Computed values

Formula	Space group	Case	Method	Remark	Result
ruthenium monosilicide	Pm-3m, No. 221	Cd-for-Si substitution, element-rich limits at μ_i = μ_i(pure element) or where a vacancy formation energy reaches zero, other compounds neglected	optB86b-vdW on r2SCAN geometries	not checked against measurements; may not be converged with the cell's size	dissolution energy of Cd from bulk Cd (Ru-rich) 1.37 eV; dissolution energy of Cd from bulk Cd (Si-rich) 1.97 eV
Ru2Al3	I4/mmm, No. 139	Mo-for-Al substitution, most stable of the symmetry-inequivalent sites	PBEsol on r2SCAN geometries	not checked against measurements	heat of solution of molybdenum (references: bulk Mo and bulk Al) 1.17 eV
an extra Ru atom in amorphous MgAl2O4	-	charge +4, Fermi level at mid-gap, mean over cells' lowest sites	r2SCAN+rVV10 on r2SCAN geometries	not checked against measurements; a learned potential made the glass	solution energy relative to bulk Ru 6.84 eV; solution energy (atomic Ru reference) 0.16 eV
gallium interstitial in amorphous LaAlO3	-	defect charge +2, E_F at mid-gap, mean over cells (lowest-energy site in each)	r2SCAN+rVV10 on r2SCAN geometries	not checked against measurements; a learned potential made the glass; the glass settled further in some cells	solution energy relative to bulk Ga 0.80 eV; solution energy (atomic Ga reference) -2.23 eV
scandium trialuminide	Pm-3m, No. 221	Cd-for-Sc substitution	RPBE on r2SCAN geometries	not checked against measurements	heat of solution of cadmium (references: bulk Cd and bulk Sc) 3.14 eV
an extra Co atom in amorphous La2Hf2O7	-	charge +3, Fermi level at mid-gap, mean over cells' lowest sites	HSE06 on r2SCAN geometries	not checked against measurements; a learned potential made the glass; the glass settled further in some cells	solution energy (atomic Co reference) -2.54 eV
vanadium carbide	Fm-3m, No. 225	F at a vacancy trap on the C sublattice, F coordination: 6 V + 12 C, vacancy E_f included, F ref.: HF with H2 evolved, C ref.: pure element	r2SCAN	not checked against measurements; run without spin, though r2SCAN would give the crystal moments	solution energy without ZPE correction -0.54 eV; heat of solution with zero-point correction -0.60 eV
IrAl	Pm-3m, No. 221	Ru-for-Al substitution	optB86b-vdW on r2SCAN geometries	not checked against measurements	heat of solution of ruthenium (references: bulk Ru and bulk Al) 3.61 eV
added rhodium atom in sp²-hybridized amorphous BN	-	q = 0, average of the lowest-energy sites of the cells	HSE06 on r2SCAN geometries	not checked against measurements; the glass is a bond-switching model; the guest binds to a flaw of the glass in some cells; the glass settled further in some cells	solution energy (atomic Rh reference) -3.75 eV
NbSi2	P6222	interstitial C, most stable site, C next to 4 Si, C taken from diamond	r2SCAN+rVV10 on rescaled r2SCAN geometries	not checked against measurements	solution energy without ZPE correction 2.78 eV
titanium carbide	Fm-3m, No. 225	P at a vacancy trap on the C sublattice, P coordination: 6 Ti, incl. E_f(V_C) vs. elemental C, P source: PH3, H2 released	r2SCAN+rVV10 on rescaled r2SCAN geometries	not checked against measurements	solution energy without ZPE correction 0.93 eV; solution energy including r2SCAN zero-point energy 0.77 eV
rhodium interstitial in amorphous Zn2SiO4	-	defect charge +2, E_F at mid-gap, mean over cells (lowest-energy site in each)	DD-PBE0 on r2SCAN geometries	not checked against measurements; a learned potential made the glass	solution energy (atomic Rh reference) -3.39 eV
iridium monosilicide	Pnma, No. 62	Rh-for-Si substitution, element-rich limits at μ_i = μ_i(pure element) or where a vacancy formation energy reaches zero, other compounds neglected	RPBE on r2SCAN geometries	not checked against measurements	dissolution energy of Rh from bulk Rh (Ir-rich) 1.63 eV; dissolution energy of Rh from bulk Rh (Si-rich) 2.96 eV
antimony interstitial in amorphous La2O3	-	defect charge +5, E_F at mid-gap, mean over cells (lowest-energy site in each)	DD-PBE0 on r2SCAN geometries	not checked against measurements; a learned potential made the glass; charge or spin leaves the guest in some cells; an electronic state is unsure; the glass settled further in some cells; this method may prefer other sites	solution energy (atomic Sb reference) -1.21 eV
an extra Sb atom in phosphosilicate glass with one P to eight Si	-	charge +3, Fermi level at mid-gap, mean over cells' lowest sites	HSE06 on r2SCAN geometries	not checked against measurements; the glass is a bond-switching model	solution energy (atomic Sb reference) 2.94 eV
trimolybdenum silicide	Pm-3n, No. 223	Ti-for-Si substitution	optB86b-vdW on r2SCAN geometries	not checked against measurements	heat of solution of titanium (references: bulk Ti and bulk Si) 1.14 eV
Ta5N6	P63/mcm, No. 193	C at a vacancy trap on the Ta sublattice, the lowest of the inequivalent Ta sites, C next to 1 N, host N/Ta displaced off the lattice sites, including the vacancy's formation, C taken from diamond, removed Ta referred to the pure element	r2SCAN+rVV10 on rescaled r2SCAN geometries	not checked against measurements; the real crystal is probably full of vacancies, unlike this ideal one; a site further from the vacancy may bind it more	solution energy without ZPE correction 4.05 eV
gold interstitial in amorphous HfSiO4	-	defect charge +1, E_F at mid-gap, mean over cells (lowest-energy site in each)	r2SCAN	not checked against measurements; a learned potential made the glass	solution energy relative to bulk Au 1.67 eV; solution energy (atomic Au reference) -1.75 eV
Ti2AlN	P63/mmc, No. 194	C at a vacancy trap on the Al sublattice, C coordination: 3 Ti + 2 Al, vacancy E_f included, C ref.: CH4 with H2 evolved, Al ref.: pure element	PBEsol on rescaled r2SCAN geometries	not checked against measurements; a site further from the vacancy may bind it more	solution energy without ZPE correction 5.13 eV; solution energy including r2SCAN zero-point energy 4.55 eV
tantalum nitride	P-6m2, No. 187	I interstitial defect, kick-out geometry (lowest energy), I in the N site with the ejected N nearby, neighbours of I: 4 N, 6 Ta, host N moved off lattice positions, I2(g) reference	PBEsol on rescaled r2SCAN geometries	not checked against measurements; the small cell strains the interstitial, raising its energy	solution energy without ZPE correction 15.36 eV; solution energy including r2SCAN zero-point energy 15.40 eV
Mo3Al	Pm-3n	Ge on Al's site	r2SCAN	not checked against measurements	heat of solution of germanium (references: bulk Ge and bulk Al) 0.31 eV
excess Ag atom dissolved in P-doped SiO2 glass with P:Si of 1:8	-	defect charge +1, E_F at mid-gap, mean over cells (lowest-energy site in each)	PBEsol on r2SCAN geometries	not checked against measurements; the glass is a bond-switching model	solution energy relative to bulk Ag 1.63 eV; solution energy (atomic Ag reference) -1.46 eV
hafnium carbide	Fm-3m, No. 225	Li-for-Hf substitution	RPBE on r2SCAN geometries	not checked against measurements	heat of solution of lithium (references: bulk Li and bulk Hf) 5.83 eV
nickel monoaluminide	Pm-3m, No. 221	Cd-for-Ni substitution	r2SCAN	not checked against measurements	heat of solution of cadmium (references: bulk Cd and bulk Ni) 2.79 eV